Calculated properties

Within PET-MAD-S 1.6 (machine-learned potential), hexagonal SnTiZr (P-62m, hexagonal) (remark: without LO-TO splitting) is found to have a top optical phonon of 273 cm⁻¹.
A (100)-oriented slab of AgPd₄Sn (about 8 Å thick (on the ordered crystal's own axes), with Cu for the outermost Pd) was studied in HSE06, where its calculated band gap equals 0.00 eV.